Simulation summary

In2Ga5As7 (indium gallium arsenide) (P1), neutral In-on-As antisite defect (site 2 of 7), 28-atom supercell, referenced to the pure elements by revPBE (remark: doubtful: it includes the strain energy of another functional's geometry) -> defect formation energy 2.21 eV
Ga3Te2Se, two-dimensional crystal by HSE06+D3(BJ) (remark: doubtful: it includes the strain energy of another functional's geometry) -> enthalpy of mixing from the two-dimensional end members GaTe and GaSe of the same structure type 10.49 meV per atom
PdAu intermetallic (R-3m) by LDA -> lattice constant a 2.802 Å, unit cell dimension c 13.59 Å
SnGe3 (tin germanide) (Cm), neutral vacancy on the Ge sublattice (site 8 of 9), calculated in a cell of 24 atoms by PBEsol -> mean density of states in a window of roughly ±0.4 eV centred on E_F 0.257 states/eV per atom
fcc Ca (Fm-3m), (110) surface plane, 11.7 Å thick layer by PBE+D3(BJ) -> surface energy γ 0.67 J/m2
AuSb2 (Pa-3), Pt substituting for Au, 1 in 8 by r²SCAN -> energy of substitution -1.26 eV
Al2NP (R-3m), C substitutional on N, on 1 of 7 sublattice sites by PBEsol -> energy of substitution 0.98 eV
ilmenite-type LiNbO3 (R-3), neutral Li vacancy, 40-atom cell by PBEsol -> net spin magnetisation per cell 0.999 μB, largest single-site spin moment (m_max) 0.062 μB